When a Ga atom (bonded to 5 O; 3.93 Å from the defect) at an O vacancy (charge +2; the missing O was bonded to 3 In and 1 Ga; nearest metals Ga at 2.2 Å, In at 2.2 Å, In at 2.3 Å, In at 2.6 Å and Ga at 3.4 Å) in glassy InGaZnO4 is calculated with r2SCAN (remark: not checked against measurements; a learned potential made the glass; without the cell's charged background, about 0.2 eV higher per unit of positive charge; with the core hole its sign may differ), the initial-state gallium 1s core-electron binding energy minus its mean value in the film without defects is -0.17 eV and the initial-state gallium 1s core-electron binding energy minus that of the same atom without the defect is 0.01 eV.